r2SCAN+rVV10 run on triclinic C5H11NO5S [#2] finished: electron effective mass at 19° from [1−1−1] = 1.1 mₑ, effective mass mn* for electrons 25° away from the a axis = 1.9 mₑ, effective electron mass at 13° to the b* axis = 5.0 mₑ
r2SCAN run on tetragonal In2AgMg3 [#123] finished: width of the photon-energy range with hyperbolic dispersion = 0.00 eV, ⟨ε2^inter⟩ (800–2500 nm) = 49
r2SCAN shifted to the HSE06 gap run on triclinic ZnCm2(SO4)2(TeO3)2 [#2] finished: n(589 nm) at 32° from c = 1.80, refractive index at 589 nm for light polarized at 57° to b = 1.86, 589 nm refractive index along an indicatrix axis inclined at 22° to a = 1.89
r2SCAN run on Ti2TaNb8 [C2/m] finished: product of resistivity and electron mean free path along the least favourable axis = 8.91 ×10⁻¹⁶ Ω m²
r2SCAN run on orthorhombic Zn4La3Si4 [#71] finished: smallest silicon–silicon separation d_min = 2.38 Å, Zn–Si nearest-neighbor distance = 2.41 Å, La–Zn nearest-neighbor distance = 3.20 Å, La–Si nearest-neighbor distance = 3.24 Å
r2SCAN+U run on monoclinic Ti2Cr2O7 [#12] finished: elastic constant C44 = 36.9 GPa, elastic constant C55 = 76.6 GPa, elastic constant C66 = 65.6 GPa, elastic constant C15 = -22.0 GPa, elastic constant C25 = 30.9 GPa, elastic constant C35 = -0.1 GPa
r2SCAN run on orthorhombic ordered SrGe0.5Si0.5 [#38] finished: avg. Bader charge (Sr) = 1.30 e, avg. Bader charge (Ge) = -1.36 e, avg. Bader charge (Si) = -1.24 e
r2SCAN run on ZnAu3 (R2) finished: elastic constant C44 = 28.7 GPa, elastic constant C55 = 43.3 GPa, elastic constant C66 = 44.1 GPa
r2SCAN run on triclinic SnK2Si6O15 [#2] finished: Si–O nearest-neighbor distance = 1.58 Å, Sn–O nearest-neighbor distance = 2.03 Å, K–O nearest-neighbor distance = 2.74 Å
r2SCAN run on triclinic Rh7Ru2Ni2 [#2] finished: formation energy = 0.04 eV per atom
r2SCAN run on hexagonal Ga3AuPd2Mg3 [#189] finished: reflectance at a wavelength of 450 nm = 52 %, reflectance at a wavelength of 550 nm = 72 %, reflectance at a wavelength of 633 nm = 78 %, reflectance at a wavelength of 650 nm = 78 %
r2SCAN run on cubic InScBa2O6 [#225] finished: highest O NQR frequency = 0.414 MHz
r2SCAN run on ZrIrPdAl [F-43m] finished: unscreened Drude plasma energy = 4.66 eV, energy of the lowest-lying plasmon = 15.67 eV, solar absorptance of an opaque sample = 47 %, visible transmittance T_vis at a film thickness of 10 nm = 39 %, ⟨ε2^inter⟩ (800–2500 nm) = 33
r2SCAN+rVV10 shifted to the HSE06 gap run on orthorhombic Li3At2Cl [#44] finished: refractive index n (λ → ∞) = 1.87, electronic contribution to the dielectric constant = 3.49, refractive index at a wavelength of 589 nm = 1.92, Δn (long-wavelength limit) = 0.008, birefringence Δn at 589 nm = 0.009, Abbe number Vd = 23
r2SCAN run on tetragonal Fe2ZrSiP [#107] finished: P 3p electron count per atom (filled states) = 3.6, normalized first moment of the occupied P 3p projected density of states about EF = -5.36 eV
HSE06 run on rhombohedral RhCuF6 [#148] finished: computed direct band gap = 1.09 eV
r2SCAN run on monoclinic AgHfB2O6 [#15] finished: Ag-site Vzz = 6.32 ×10²¹ V/m², asymmetry parameter η of the Ag EFG tensor = 0.03, Hf-site Vzz = 26.1 ×10²¹ V/m², asymmetry parameter η of the Hf EFG tensor = 0.16, absolute value of eQV_zz/h at the hafnium nucleus = 2124 MHz, highest Hf NQR frequency = 454 MHz
r2SCAN run on TaVMo6 [Cmmm] finished: Ta-site Vzz = 1.16 ×10²¹ V/m², asymmetry parameter η of the Ta EFG tensor = 0.20, absolute value of eQV_zz/h at the tantalum nucleus = 89.0 MHz, highest Ta NQR frequency = 19.0 MHz, V-site Vzz = -0.58 ×10²¹ V/m², asymmetry parameter η of the V EFG tensor = 0.46
r2SCAN run on tetragonal Os2SrF11 [#140] finished: Sr-site Vzz = 3.17 ×10²¹ V/m², asymmetry parameter η of the Sr EFG tensor = 0.00, absolute value of eQV_zz/h at the strontium nucleus = 23.3 MHz, highest Sr NQR frequency = 3.89 MHz
r2SCAN run on tetragonal ZrGeTe [#129] finished: density of states at the Fermi level = 0.22 per eV per atom
r2SCAN run on tetragonal Rh3TiLa2As4 [#115] finished: La-site Vzz = 0.84 ×10²¹ V/m², asymmetry parameter η of the La EFG tensor = 0.33, absolute value of eQV_zz/h at the lanthanum nucleus = 4.20 MHz, highest La NQR frequency = 0.889 MHz, Ti-site Vzz = 1.23 ×10²¹ V/m², asymmetry parameter η of the Ti EFG tensor = 0.00
r2SCAN run on tetragonal Zn2Ir4HfMg [#123] finished: Hf 5d electron count per atom (filled states) = 3.1, normalized first moment of the occupied Hf 5d projected density of states about EF = -3.22 eV, Ir 5d electron count per atom (filled states) = 8.3, normalized first moment of the occupied Ir 5d projected density of states about EF = -2.41 eV, Zn 3d electron count per atom (filled states) = 10, normalized first moment of the occupied Zn 3d projected density of states about EF = -6.79 eV
r2SCAN+rVV10 run on monoclinic HfMn2Tl3Se6 [#12] finished: ⟨V_Bader⟩(Tl) = 28.0 Å3, ⟨V_Bader⟩(Mn) = 12.2 Å3, ⟨V_Bader⟩(Hf) = 13.4 Å3, ⟨V_Bader⟩(Se) = 28.9 Å3
r2SCAN run on orthorhombic AgSe2O5 [#60] finished: Ag 4d electron count per atom (filled states) = 9.4, barycentre of the filled part of the Ag 4d band referenced to the valence band edge Ev = -2.74 eV, Se 4p electron count per atom (filled states) = 2.1, barycentre of the filled part of the Se 4p band referenced to the valence band edge Ev = -5.20 eV, O 2p electron count per atom (filled states) = 4.8, barycentre of the filled part of the O 2p band referenced to the valence band edge Ev = -3.25 eV